Calculated properties

Within r²SCAN with spin–orbit coupling, olivine-type Mg2SnS4 is found to have a valence spin splitting of 0.00 meV, a valence spin splitting coefficient α of 0.00 eV Å, a conduction spin splitting of 0.00 meV and a conduction spin splitting coefficient α of 0.00 eV Å. Within r²SCAN with spin–orbit coupling, Cl1 Cs1 N1 (space group #14) is found to have a valence spin splitting of 0.00 meV, a valence spin splitting coefficient α of 0.00 eV Å, a conduction spin splitting of 0.00 meV and a conduction spin splitting coefficient α of 0.00 eV Å. demicheleite-(Br) (BiSBr) (space group Pnma) was studied in r²SCAN with spin–orbit coupling, where its valence spin splitting equals 0.00 meV, its valence spin splitting coefficient α equals 0.00 eV Å, its conduction spin splitting equals 0.00 meV and its conduction spin splitting coefficient α equals 0.00 eV Å. Within r²SCAN with spin–orbit coupling, In2 Na1 O6 Sb1 (space group #146) is found to have a valence spin splitting of 4 meV and a conduction spin splitting of 0.00 meV. BaLaCuTe2Se (space group Cmcm) was studied in r²SCAN with spin–orbit coupling, where its valence spin splitting equals 0.00 meV, its valence spin splitting coefficient α equals 0.00 eV Å, its conduction spin splitting equals 0.00 meV and its conduction spin splitting coefficient α equals 0.00 eV Å. Within r²SCAN with spin–orbit coupling, ZnSO4 (space group Cmcm) is found to have a valence spin splitting of 0.00 meV, a valence spin splitting coefficient α of 0.00 eV Å, a conduction spin splitting of 0.00 meV and a conduction spin splitting coefficient α of 0.00 eV Å. iron tetraphosphide (space group #15) was studied in r²SCAN with spin–orbit coupling, where its valence spin splitting equals 0.00 meV, its valence spin splitting coefficient α equals 0.00 eV Å, its conduction spin splitting equals 0.00 meV and its conduction spin splitting coefficient α equals 0.00 eV Å. Within r²SCAN with spin–orbit coupling, Bi2GaAlO6 (space group P21/c) is found to have a valence spin splitting of 0.00 meV, a valence spin splitting coefficient α of 0.00 eV Å, a conduction spin splitting of 0.00 meV and a conduction spin splitting coefficient α of 0.00 eV Å. Within r²SCAN with spin–orbit coupling, N9 O1 P1 (space group #14) is found to have a valence spin splitting of 0.00 meV, a valence spin splitting coefficient α of 0.00 eV Å, a conduction spin splitting of 0.00 meV and a conduction spin splitting coefficient α of 0.00 eV Å. Within r²SCAN with spin–orbit coupling, Ba2 H1 O6 Re1 (space group #8) is found to have a valence spin splitting of 0.00 meV, a conduction spin splitting of 8 meV and a conduction spin splitting coefficient α of 0.13 eV Å. Within r²SCAN with spin–orbit coupling, vanadium pentoxide (space group #62) is found to have a valence spin splitting of 0.00 meV, a valence spin splitting coefficient α of 0.00 eV Å, a conduction spin splitting of 0.00 meV and a conduction spin splitting coefficient α of 0.00 eV Å. Within r²SCAN with spin–orbit coupling, C20H26N4 (space group #2) is found to have a valence spin splitting of 0.00 meV, a valence spin splitting coefficient α of 0.00 eV Å, a conduction spin splitting of 0.00 meV and a conduction spin splitting coefficient α of 0.00 eV Å. Within r²SCAN with spin–orbit coupling, Al1 H5 Rb2 (space group #123) is found to have a valence spin splitting of 0.00 meV, a valence spin splitting coefficient α of 0.00 eV Å, a conduction spin splitting of 0.00 meV and a conduction spin splitting coefficient α of 0.00 eV Å. Within r²SCAN with spin–orbit coupling, C14H15N5S2 (space group #2) is found to have a valence spin splitting of 0.00 meV, a valence spin splitting coefficient α of 0.00 eV Å, a conduction spin splitting of 0.00 meV and a conduction spin splitting coefficient α of 0.00 eV Å. TlSrCl3 (space group Cmcm) was studied in r²SCAN with spin–orbit coupling, where its valence spin splitting equals 0.00 meV, its valence spin splitting coefficient α equals 0.00 eV Å, its conduction spin splitting equals 0.00 meV and its conduction spin splitting coefficient α equals 0.00 eV Å. Within r²SCAN with spin–orbit coupling, Ag1 Sc1 Se3 Sn1 (space group #63) is found to have a valence spin splitting of 0.00 meV, a valence spin splitting coefficient α of 0.00 eV Å, a conduction spin splitting of 0.00 meV and a conduction spin splitting coefficient α of 0.00 eV Å. C5H5BF3NO (space group #2) was studied in r²SCAN with spin–orbit coupling, where its valence spin splitting equals 0.00 meV, its valence spin splitting coefficient α equals 0.00 eV Å, its conduction spin splitting equals 0.00 meV and its conduction spin splitting coefficient α equals 0.00 eV Å. Within r²SCAN with spin–orbit coupling, Cu1 Li5 O8 P2 (space group #6) is found to have a valence spin splitting of 4 meV, a valence spin splitting coefficient α of 0.05 eV Å and a conduction spin splitting of 0.00 meV. Within r²SCAN with spin–orbit coupling, SrZnOS (space group Pca21) is found to have a valence spin splitting of 0.00 meV and a conduction spin splitting of 0.00 meV. Al2 Br8 In1 Na1 (space group #164) was studied in r²SCAN with spin–orbit coupling, where its valence spin splitting equals 0.00 meV, its valence spin splitting coefficient α equals 0.00 eV Å, its conduction spin splitting equals 0.00 meV and its conduction spin splitting coefficient α equals 0.00 eV Å. Within r²SCAN with spin–orbit coupling, C9H12O8Zn (space group P-1) is found to have a valence spin splitting of 0.00 meV, a valence spin splitting coefficient α of 0.00 eV Å, a conduction spin splitting of 0.00 meV and a conduction spin splitting coefficient α of 0.00 eV Å. In1 S3 Y1 (space group #40) was studied in r²SCAN with spin–orbit coupling, where its valence spin splitting equals 0.00 meV and its conduction spin splitting equals 3 meV. Within r²SCAN with spin–orbit coupling, Li1 O8 Pa2 Ta1 (space group #65) is found to have a valence spin splitting of 0.00 meV, a valence spin splitting coefficient α of 0.00 eV Å, a conduction spin splitting of 0.00 meV and a conduction spin splitting coefficient α of 0.00 eV Å. Within r²SCAN with spin–orbit coupling, C8H6O2 (space group #14) is found to have a valence spin splitting of 0.00 meV, a valence spin splitting coefficient α of 0.00 eV Å, a conduction spin splitting of 0.00 meV and a conduction spin splitting coefficient α of 0.00 eV Å. C11H15ClN2O2 (space group P21/m) was studied in r²SCAN with spin–orbit coupling, where its valence spin splitting equals 0.00 meV, its valence spin splitting coefficient α equals 0.00 eV Å, its conduction spin splitting equals 0.00 meV and its conduction spin splitting coefficient α equals 0.00 eV Å. Cu1 O4 P1 (space group #14) was studied in r²SCAN with spin–orbit coupling, where its valence spin splitting equals 0.00 meV, its valence spin splitting coefficient α equals 0.00 eV Å, its conduction spin splitting equals 0.00 meV and its conduction spin splitting coefficient α equals 0.00 eV Å. Na1 O5 P1 Te1 (space group #2) was studied in r²SCAN with spin–orbit coupling, where its valence spin splitting equals 0.00 meV, its valence spin splitting coefficient α equals 0.00 eV Å, its conduction spin splitting equals 0.00 meV and its conduction spin splitting coefficient α equals 0.00 eV Å. Ca(SCN)2·2H2O (space group #62) was studied in r²SCAN with spin–orbit coupling, where its valence spin splitting equals 0.00 meV, its valence spin splitting coefficient α equals 0.00 eV Å, its conduction spin splitting equals 0.00 meV and its conduction spin splitting coefficient α equals 0.00 eV Å. O3 Pd1 Sr1 (space group #63) was studied in r²SCAN with spin–orbit coupling, where its valence spin splitting equals 0.00 meV, its valence spin splitting coefficient α equals 0.00 eV Å, its conduction spin splitting equals 0.00 meV and its conduction spin splitting coefficient α equals 0.00 eV Å. Within r²SCAN with spin–orbit coupling, I4 Rb2 Se1 (space group #139) is found to have a valence spin splitting of 0.00 meV, a valence spin splitting coefficient α of 0.00 eV Å, a conduction spin splitting of 0.00 meV and a conduction spin splitting coefficient α of 0.00 eV Å. Ag4TeO5 (space group I4/m) was studied in r²SCAN with spin–orbit coupling, where its valence spin splitting equals 0.00 meV, its valence spin splitting coefficient α equals 0.00 eV Å, its conduction spin splitting equals 0.00 meV and its conduction spin splitting coefficient α equals 0.00 eV Å. Within r²SCAN with spin–orbit coupling, Ca2 O8 Ti3 (space group #186) is found to have a valence spin splitting of 0.00 meV and a conduction spin splitting of 0.00 meV.